Crystal & Symmetry & Functional & InGa$_5$N$_6$–InAl$_5$N$_6$ mixing energy (R3 endmembers as reference) [meV per atom] \\
\hline
triclinic Ga$_2$Al$_3$InN$_6$ & P1 & DFT-PBEsol & 4.522 \\